Simulation summary

At the r2SCAN with HSE06 band edges level, AuAl2 in contact with H-terminated diamond(110) (remark: this method failed its lab check) shows an electron barrier of 4.93 eV and a hole barrier of 0.37 eV. According to r2SCAN+rVV10 with HSE06 band edges, Cmcm HfSi2(010) on I4mm BaSrTi2O6(110) [perovskite (100)] (remark: this method failed a lab check: a barrier's change between two metals on one substrate) has an electron barrier of 0.21 eV and a hole barrier of 3.10 eV. According to r2SCAN+rVV10 with HSE06 band edges, Pd(111) on YTaO4(010) (M′-fergusonite structure) has an electron barrier of 1.82 eV. According to r2SCAN with HSE06 band edges, Be on O-terminated diamond(111) (remark: this method failed its lab check) has an electron barrier of 0.55 eV and a hole barrier of 4.75 eV. According to r2SCAN with HSE06 band edges, Ru in contact with CdTe(001) (remark: this method failed a lab check: a barrier's change between two contacts on one III–V crystal; this method failed a lab check: a barrier's change between two nitrides or other such compounds on Si or Ge) has an electron barrier of 0.60 eV and a hole barrier of 0.64 eV. According to r2SCAN with HSE06 band edges, VPd3 in contact with O-terminated diamond(001) (remark: this method failed its lab check) has an electron barrier of 3.31 eV and a hole barrier of 1.98 eV. At the r2SCAN with HSE06 band edges level, NbPd3 on diamond(001) (remark: this method failed its lab check) shows an electron barrier of 4.04 eV and a hole barrier of 1.26 eV. At the r2SCAN+rVV10 with HSE06 band edges level, an IrO2(110) contact to monolayer ZrSe2 (remark: this method failed a lab check: a barrier's change between two contacts, against spectra) shows an electron barrier of 0.674 eV and a hole barrier of 0.368 eV. At the r2SCAN+rVV10 with HSE06 band edges level, a MoP(10-10) contact on BaSnF6(10-10) (remark: this method failed a lab check: a barrier's change between two metals on one substrate) shows an electron barrier of 2.04 eV and a hole barrier of 5.71 eV. According to r2SCAN+rVV10 with HSE06 band edges, a TaS2 contact to monolayer SnSe (remark: this method failed a lab check: a barrier's change between two contacts, against spectra) has an electron barrier of 1.552 eV and a hole barrier of -0.007 eV. According to r2SCAN with HSE06 band edges, TiSi2 on CdSe(000-1) (remark: this method failed a lab check: a barrier's change between two contacts on one III–V crystal; this method failed a lab check: a barrier's change between two nitrides or other such compounds on Si or Ge) has an electron barrier of 0.21 eV and a hole barrier of 1.20 eV. According to r2SCAN+rVV10 with HSE06 band edges, Pt(111) on LaOBr(001) (matlockite structure) has an electron barrier of 2.22 eV. At the r2SCAN+rVV10 with HSE06 band edges level, an Al(111) contact to monolayer InSe (remark: this method failed a lab check: a barrier's change between two contacts, against spectra) shows an electron barrier of 0.203 eV and a hole barrier of 2.209 eV. At the r2SCAN with HSE06 band edges level, VRh in contact with Ge(001) (remark: this method failed its lab check) shows an electron barrier of 0.57 eV and a hole barrier of 0.09 eV. According to r2SCAN with HSE06 band edges, Mo3Ga in contact with H-terminated diamond(111) (remark: this method failed its lab check) has an electron barrier of 4.74 eV and a hole barrier of 0.56 eV. At the r2SCAN+rVV10 with HSE06 band edges level, a Sn(100) contact on Si2N2O(100) (remark: this method failed a lab check: a barrier's change between two metals on one substrate) shows an electron barrier of 3.72 eV and a hole barrier of 2.93 eV. At the r2SCAN+rVV10 with HSE06 band edges level, ZrO2-terminated BaZrO3(001) with a CuZn(110) overlayer shows an electron barrier of 1.67 eV. According to r2SCAN with HSE06 band edges, Cu on InAlP2(001) (remark: this method failed a lab check: a barrier's change between two contacts on one III–V crystal; this method failed a lab check: a barrier's change between two nitrides or other such compounds on Si or Ge) has an electron barrier of 1.05 eV and a hole barrier of 1.18 eV. At the r2SCAN+rVV10 with HSE06 band edges level, a Ti3C2Cl2 contact to monolayer α-In2Se3 (octahedral In down) (remark: this method failed a lab check: a barrier's change between two contacts, against spectra) shows an electron barrier of -0.189 eV and a hole barrier of 1.727 eV. At the r2SCAN+rVV10 with HSE06 band edges level, a Nb3Si2(111) contact on Te(10-10) (remark: this method failed a lab check: a barrier's change between two metals on one substrate) shows an electron barrier of 0.32 eV and a hole barrier of 0.09 eV. According to r2SCAN with HSE06 band edges, Ti3Au in contact with InAs(110) (remark: this method failed its lab check) has an electron barrier of -0.37 eV and a hole barrier of 0.62 eV. According to r2SCAN with HSE06 band edges, Er in contact with InP(110) (remark: this method failed a lab check: a barrier's change between two contacts on one III–V crystal; this method failed a lab check: a barrier's change between two nitrides or other such compounds on Si or Ge; 4f levels left out) has an electron barrier of 0.09 eV and a hole barrier of 1.25 eV. At the r2SCAN with HSE06 band edges level, RhIn in contact with F-terminated diamond(001) (remark: this method failed its lab check) shows an electron barrier of 1.13 eV and a hole barrier of 4.16 eV. According to r2SCAN+rVV10 with HSE06 band edges, a LaRh(010) contact on As2S3(010) (remark: this method failed a lab check: a barrier's change between two metals on one substrate) has an electron barrier of 1.40 eV and a hole barrier of 1.30 eV.